BaSr2Sc4O9 in #166 was studied in rigid-ion Morse (force field), where its elastic stiffness c44 equals 52.83 GPa, its maximum phonon frequency at Γ (simulation cell) equals 852.4 cm⁻¹, its isotropic Poisson ratio (VRH) equals 0.279, its longitudinal acoustic velocity (polycrystalline average) equals 6.929 km s⁻¹, its transverse wave speed c_T in a polycrystalline solid equals 3.834 km s⁻¹ and its elastic-constant Debye temperature T_D equals 523.8 K.
Within GGA-PBEsol, ordered BaZr0.5Ti0.5N2 in #82 is found to have an ε(0) of 20.1.
Within r²SCAN, LiGeP in #160 is found to have a ΔE_f of -0.22 eV atom⁻¹.
Within HSE, Cs2RbMg3H9 in R-3m is found to have a computed bandgap of 3.80 eV.
Within HSE, rhombohedral double perovskite Ba2BiTaO6 is found to have an a of 6.081 angstrom, a c of 14.70 angstrom, a crystal density of 8.049 g/cc and an average nearest-neighbor distance of 2.172 angstrom.
Within GGA-PBEsol, NaBiS2 in #6 is found to have a G_H of 19.18 GPa, a Young's modulus (Voigt–Reuss–Hill average) of 49.25 GPa, an isotropic Poisson ratio (VRH) of 0.284, a longitudinal acoustic velocity (polycrystalline average) of 3.474 km s⁻¹ and a transverse wave speed c_T in a polycrystalline solid of 1.909 km s⁻¹.
Within HSE, ordered Mg0.4Cd0.2Zn0.4Se in #160 is found to have a computed minimum direct energy gap of 2.275 eV.
Ba2CaLaSb2 in P-4m2 was studied in PET-MAD-S 1.6 (machine-learned potential) (remark: doubtful: the cell is unstable against strain in DFT), where its compression modulus equals 34 GPa.
Within r2SCAN+rVV10+SOC, SrYScTe4 in #10 (+2.4% equibiaxial strain in (001), other strain components zero) is found to have a computed minimum direct energy gap of 0.834 eV.
Sc5Co4Fe in #123 was studied in GGA-PBEsol, where its total magnetic moment per atom equals 0.02 μB per atom.
Within rMS-RPBEl, YScAu2O6 in P2/m is found to have a conduction-band effective mass of 3.16 m_e.
Within GGA-PBEsol, Co3Ni in #221 (pressurized to 1.5 GPa) is found to have a computed bandgap of 0.00 eV.